Computed values

IrMg2NiO6 in P-1, #2 was studied in r2SCAN+U, where its net magnetic moment μ equals 0.00 μB per atom.
Within r²SCAN, YAsSe in Pnma is found to have an average volume per atom of 22.5 Å^3/atom.